1. simple cubic tin: DFT (LDA) bulk elastic modulus 57 GPa [experiment: Sn (I41/amd): bulk modulus = 52.9 GPa]
2. K2BrI in P4/mmm, +6.75% shear strain between [100] and [001]: DFT-PBE lowest zone-centre optic mode frequency (negative when imaginary) 23.67 cm^-1, ε∞ (isotropic average) 3.023
3. ScZnAlO4 in R3m: DFT-PBE calculated Eg 3.28 eV
4. Ca3In in Fm-3m, #225: revTPSS ΔHf -0.22 eV/atom
5. CoPtNi6 in P4/mmm, #123: DFT-PBEsol D(E) averaged from about 0.2 eV below to about 0.2 eV above EF 1.492 states/eV per atom, spin polarization ratio near the Fermi energy -73.32 %, largest single-site spin moment (m_max) 1.860 Bohr magnetons
6. nickel(III) phosphate (NiPO4) in P3121, #152: DFT-PBEsol net magnetic moment μ 0.50 μB/atom
7. Cu2NF in P-4m2, at 5 GPa: PBE+D3(BJ) calculated Eg 0.00 eV
8. GaAlP2 in P-4m2, #115: DFT-PBEsol volume 20.3 A^3/atom